DFT results

- ordered Mg$_{0.9375}$Zn$_{0.0625}$O (P4/mmm), at 300 K: r2SCAN meta-GGA frequency below which phonons contribute 50% of κ$_{L}$ 105 cm^-1, frequency below which phonons contribute 90% of κ$_{L}$ 372 cm^-1
- C4H5LiO6 (P21), holes: HSE06 + SOC (remark: The holes are so heavy that they may hop rather than move in bands, which the calculation assumes) Seebeck coefficient (1e+18 cm⁻³ doping, 900 K) 834 μV K⁻¹, Seebeck coefficient (1e+19 cm⁻³ doping, 900 K) 636 μV K⁻¹, Seebeck coefficient (1e+20 cm⁻³ doping, 900 K) 437 μV K⁻¹, Seebeck coefficient (1e+21 cm⁻³ doping, 900 K) 234 μV K⁻¹